* CN<sub>2</sub>Nb<sub>2</sub>Ta<sub>2</sub> (space group #25), 2 + 2 superlattice: PET-OMat-S (machine-learned potential) G<sub>Hill</sub> 158.2 GPa, isotropic Young's modulus in the Voigt–Reuss–Hill (VRH) scheme 398.7 GPa